Calculations on TiNiF6 (space group R-3) with r2SCAN+U yield an electric field gradient (EFG) Vzz at nickel nuclei of -0.086 ×10²¹ V/m², a (Vxx − Vyy)/Vzz at the Ni site of 0.03, a magnitude of the Ni quadrupole coupling constant of 0.337 MHz, a highest-frequency Ni NQR line of 0.169 MHz, an electric field gradient (EFG) Vzz at titanium nuclei of -0.36 ×10²¹ V/m² and a (Vxx − Vyy)/Vzz at the Ti site of 0.03.